r²SCAN + Landauer transport run on H at the Σ5 (001) twist grain boundary in fcc Ir, interstitial, 2.71 solute atoms per nm² (remark: this method missed its lab check on pure metals' clean boundaries; may not be converged) finished: Δγ_GB (specific resistance change from the clean GB) = 0.025 fΩ m², resistance-area product = 0.628 fΩ m², average electron reflection coefficient = 56.0 %, area-normalized Landauer conductance = 0.8912 ×10¹⁵ S/m²